Calculated properties

DD-r2SCANH with spin-orbit coupling run on La(OH)2Br in P2_1/m, No. 11 finished: lowest direct band-to-band transition energy minus band gap in DD-r2SCANH = 0.00 eV
DD-r2SCANH with spin-orbit coupling run on LaLuAl2O6 in Pmn21 finished: lowest direct band-to-band transition energy minus band gap in DD-r2SCANH = 0.00 eV
DD-r2SCANH with spin-orbit coupling run on LaYAl2O6 in Pmc21 finished: lowest direct band-to-band transition energy minus band gap in DD-r2SCANH = 0.00 eV